Simulation summary

Calculations on KSn₄P₃O₁₂ (R3c, #161) with r²SCAN yield a max. polar LO freq. of 1114 cm-1. With r²SCAN, we obtain for SrCaTi2Ge2O10 (P21) a max. polar LO freq. of 886 cm-1.